Within r2SCAN+U, FePO4 in Pc is found to have a mh* (∥ b) of 6.1 m_e and a hole effective mass mh* at 10° to the [101] axis of 15 m_e.
Within r2SCAN+rVV10, Ag2SnCl6 in R-3 is found to have an effective hole mass parallel to the ab plane of 7.0 m_e and a hole mass parallel to the c-axis of 39 m_e.
Within r2SCAN+rVV10, the lithium indium gallium telluride Li2InGaTe4 in I-4 is found to have an effective hole mass parallel to the ab plane of 0.75 m_e and a hole mass parallel to the c-axis of 0.60 m_e.
the potassium platinum protactinium sulfide KPtPaS3 in Cmcm was studied in r2SCAN meta-GGA, where its effective hole mass parallel to a equals 0.59 m_e, its hole mass parallel to the c-axis equals 4.0 m_e and its mh* (∥ b) equals 47 m_e.
Within r2SCAN+U+rVV10, KCdVCl6 in Cc is found to have a mh* (∥ b) of 8.4 m_e and a valence-band hole effective mass at an angle of 2° to the reciprocal axis a* of 24 m_e.
the actinium zinc tin hydride AcZnSnH in P3m1 was studied in r2SCAN meta-GGA, where its effective hole mass parallel to the ab plane equals 0.11 m_e and its hole mass parallel to the c-axis equals 0.43 m_e.
RaCuSF in P4/nmm was studied in r2SCAN meta-GGA, where its effective hole mass parallel to the ab plane equals 0.88 m_e.
Within r2SCAN meta-GGA, KGdBeF6 in P21/m is found to have a mh* (∥ b) of 7.5 m_e and a hole mass parallel to the c-axis of 12 m_e.
Within r2SCAN meta-GGA, monoclinic GaAlO3 is found to have a mh at 28° to [100] of 2.2 m_e, a hole effective mass mh* at 28° from the (001) normal of 4.0 m_e and a mh* (∥ b) of 6.7 m_e.
the potassium sodium thallium bromide K2Na3TlBr6 in C2/m was studied in r2SCAN+rVV10, where its m* of holes at 11° from the c-axis equals 0.74 m_e, its valence-band hole effective mass at an angle of 11° to the reciprocal axis a* equals 2.1 m_e and its mh* (∥ b) equals 4.0 m_e.
NaZnMoO4(OH) in Pnma was studied in r2SCAN meta-GGA, where its mh* (∥ b) equals 0.98 m_e.
NaYTeSe in R3m was studied in r2SCAN+rVV10, where its effective hole mass parallel to the ab plane equals 0.44 m_e and its hole mass parallel to the c-axis equals 3.5 m_e.
Within r2SCAN meta-GGA, RbPaVO5 in C2/c is found to have a mh at 8° to [100] of 3.5 m_e, a hole effective mass mh* at 8° from the (001) normal of 11 m_e and a mh* (∥ b) of 23 m_e.
BaLaCuTeSe2 in Pnma was studied in r2SCAN+rVV10, where its mh* (∥ b) equals 1.1 m_e, its hole mass parallel to the c-axis equals 1.1 m_e and its effective hole mass parallel to a equals 2.0 m_e.
the manganese gold fluoride MnAu2F8 in P-1 was studied in r2SCAN+U+rVV10, where its hole effective mass mh* at 5° to the [01−1] axis equals 5.3 m_e and its mh at 13° to [100] equals 15 m_e.
BaMn2TiSi2O10 in P21/m was studied in r2SCAN+U, where its mh* (∥ b) equals 2.2 m_e and its effective hole mass parallel to a equals 14 m_e.